| formula | space group | system | functional | lowest optical-branch frequency at the BZ center (negative for an imaginary mode) [cm-1] |
|---|---|---|---|---|
| In4P2AsSb | P-4m2 | (001)-plane biaxial strain: +0.75% | PBEsol | 37.12 |